Simulation summary

At the r2SCAN meta-GGA level, CuOPTh in P4/nmm, tetragonal (-2% isotropic strain within the (110) plane) shows a calculated bandgap of 0.0 eV.

According to HSE12s, NbS in I41md, tetragonal has a calculated bandgap of 0.0 eV.